First-principles data

r2SCAN (VASP, relaxed, k points: 4) predicts that the Ga_Si defect coordinated to 1 Ge and 3 Si at site 1 in plane 1 of Si0.5Ge0.5/a-Ti0.33(Si,Ge)0.67 junction sample 3 has a segregation energy from the bulk of -0.23 eV, a shift of the electron barrier of 0.352 eV and a volume added by the dopant of 0.921 Å³.
kinetic Monte Carlo on the mean of r2SCAN and BEEF-vdW gives the monolayer Pt/Ir(111) surface with oxygen adsorbed from 30 L of O2 at 400 K an oxygen coverage of 0.00 ML.
LDA (VASP, on a learned potential's structure, mesh ang: 45) gives a (10-12) grain boundary in Ru a boundary energy of 1.08 J/m².
ωB97M-V (Psi4) gives the process in which HF and H2O jointly react with F(H3SiO)2Si-OH a barrier of -0.073 eV.
DFT-HSE06 predicts that Si hopping along Si³⁺-O-Si⁴⁺ at a Si(110)/SiO2 interface, model D (across 28: Si-O-Si 158°) has an energy change in the hop of 0.110 eV.
BEEF-vdW (Quantum ESPRESSO, free layers: 2, k points: 12, layers: 4) predicts that O2 on Ru(0001) covered by a single atomic layer of Pt (no coadsorbates) has a O2 dissociation barrier of 0.85 eV, a O2 dissociative adsorption energy of -0.45 eV and a work function before O2 arrives of 5.67 eV.
r2SCAN (VASP, on a learned potential's structure, cutoff ev: 450, mesh ang: 32, semicore: True) gives a Σ19(116) grain boundary in molybdenum with interstitial carbon at site 3 and with sulfur and oxygen replacing the host atoms at the spacious and compressed sites respectively a segregation energy per defect of -1.53 eV and a boundary energy of -0.24 J/m².
DFT-r2SCAN gives P substituting for Ge in plane 3 (site 2, 3 Ge and 1 Si neighbors) at the a-Ni0.50(Si,Ge)0.50/Si0.5Ge0.5 interface, sample 3 a volume added by the dopant of -2.57 Å³, an energy left once the dopant is taken out of 0.00074 eV and a volume change left once the dopant is taken out, in size of 0.26 Å³.
CCSD(T) at the basis limit gives the BBr insertion step at the H3C–GeH3 bond an insertion barrier of 112.40 kJ/mol, a reaction energy of -275.21 kJ/mol and a singlet-triplet gap of the attacker of 227.57 kJ/mol.
HSE06 with spin–orbit coupling predicts that Al_Si at the a-Ti0.50Si0.50/Si contact (plane 4, site 3, 4 Si neighbours, wide sample 3) has a segregation energy from the bulk of -1.15 eV and a shift of the electron barrier of 0.301 eV.
kinetic Monte Carlo on the mean of r2SCAN and BEEF-vdW gives the O/Zr(0001) system after a total O2 exposure of 300 L at T = 600 K (remark: a bulk oxide is more stable) an oxygen coverage of 1 ML.
MP2 (Psi4) predicts that the CHCl insertion step at the H3Si–SiH3 bond has a singlet-triplet gap of the attacker of 12.06 kJ/mol.
DFT-r2SCAN gives the P-for-Si substitution in layer 2 of a-Ti0.33Si0.67/Si interface sample 2 (site 4, NN: 1 Ti + 4 Si) a volume added by the dopant of -5.66 Å³, an energy left once the dopant is taken out of 0.0013 eV and a volume change left once the dopant is taken out, in size of 0.48 Å³.
r2SCAN (VASP) predicts that O_ads on Pt/Pd(111) capped with one monolayer of Ir has a O adsorption energy at 1/4 ML of -2.06 eV.
DFT-r2SCAN gives B for Si in plane 4 (site 1, with 4 Si as neighbours) at a contact of amorphous Ti0.50Si0.50 on Si, sample 1 a volume added by the dopant of -12.5 Å³, an energy left once the dopant is taken out of 0.00048 eV and a volume change left once the dopant is taken out, in size of 0.0081 Å³.
PET-MAD (a learned potential) gives a Σ9(221) grain boundary in Cu with C in hole 1 and O for its roomy atom a segregation energy per defect of -0.8 eV, a boundary energy of -0.46 J/m² and an excess volume of 1.10 Å.
r2SCAN (CP2K, on a learned potential's structure) predicts that the Σ7(123) Cu bicrystal interface has a specific resistance of 0.157 fΩ m².
r2SCAN (VASP, relaxed) predicts that the indium interstitial at site 2 (1 Mo and 7 Si neighbours) in an amorphous Mo0.33Si0.67 contact layer on silicon (sample 3) has a segregation energy from the bulk of -1.03 eV, a shift of the electron barrier of -0.120 eV and a volume added by the dopant of 9.14 Å³.
DFT-r2SCAN predicts that a Σ5(310) grain boundary in Mo with C in hole 1 and C in hole 3 and S for its roomy atom, in a 3-fold cell has an excess volume of 0.725 Å and a specific resistance of 1.098 fΩ m².
DFT-HSE06 gives O hopping along Si³⁺-AlH(for O)-Ge(for Si⁴⁺) at a Si(110)/SiO2 interface, model B (across 13: Si-O-Si 132°) an energy change in the hop of 1.49 eV.
HSE06 (CP2K, on relaxed structures, arrangements: 3, test path: True) predicts that the silicon diffusion step around site 7 (Si–O–Si = 131° and 134°) of (001)Si/SiO2 interface model A, following CH2–Si(IV)–O with CH2 on one O site has a migration barrier of 0.9 eV.
RPA (VASP) gives an oxygen adlayer on a W(110) slab strained by -3% a O adsorption energy at 1/4 ML of -4.18 eV.
the mean of r2SCAN and BEEF-vdW predicts that oxygen on a monolayer of Mo on Rh on Re(0001) has a O adsorption energy from 1/2 to 1 ML of -3.77 eV and an energy of swapping the top two layers under oxygen of 0.77 eV/atom.
DFT-r2SCAN predicts that a Σ3(111) grain boundary in Cu with O for its tight atom, in a 6-fold cell has an excess volume of 0.310 Å and a specific resistance of 0.544 fΩ m².
r2SCAN (CP2K, relaxed, cutoff ry: 1600, force limit: 0.015) predicts that S hopping along Si⁴⁺-O-Al(for Si⁴⁺) in amorphous SiO2, model C (across 1: Si-O-Si 109°) at -2.1% strain with charge -1 has an energy change in the hop of 0.170 eV.
PET-MAD (a learned potential, grain ang: 18, relaxed ang: 12) gives the S-doped Cu Σ9(221) grain boundary (small-volume substitutional site) a segregation energy per defect of 0.19 eV and an excess volume of 0.931 Å.
a tunnelling model on HSE06 with spin–orbit coupling predicts that sample 3 of the Si0.5Ge0.5/amorphous Ti0.50(Si,Ge)0.50 junction with Si replaced by P at site 1 of plane 1 (neighbour shell of 1 Ti, 1 Ge and 2 Si) has a log10 of the contact resistivity in Ω cm² of -8.88.
r2SCAN (our DFT code, free layers: 3, k points: 12, layers: 7) gives O adsorbed on monolayer Pd on Ir/Rh(111) under +1% strain a O adsorption energy at 1/4 ML of -1.21 eV.
r2SCAN (VASP, unrelaxed) predicts that the a-Ti0.50(Si,Ge)0.50/Si0.5Ge0.5 interface with S replacing Si in the amorphous film (site 1, neighboring 3 Ge and 1 Si, wide sample 6) has a segregation energy from the bulk of -1.70 eV and a shift of the electron barrier of -0.298 eV.
r2SCAN (VASP) gives the O/Rh(111) system after a total O2 exposure of 31.5 L at T = 450 K an adsorption energy of the last O atoms of -1.55 eV and a mean O adsorption energy of -1.93 eV.
BEEF-vdW (VASP) gives the O/Ta(110) system after a total O2 exposure of 300 L at T = 600 K an adsorption energy of the last O atoms of -3.61 eV and a mean O adsorption energy of -4.32 eV.
the mean of r2SCAN and BEEF-vdW predicts that O* on the Au(111)-supported Cd monolayer with +10% applied strain has a O adsorption energy at 1/4 ML of -1.59 eV, a O adsorption energy from 1/4 to 1/2 ML of -1.45 eV, a O adsorption energy from 1/2 to 1 ML of 0.15 eV, a change in work function at 1/4 ML of 0.37 eV, a upright O vibration at 1/4 ML of 273 cm⁻¹ and an energy of swapping the top two layers under oxygen of 0.53 eV/atom.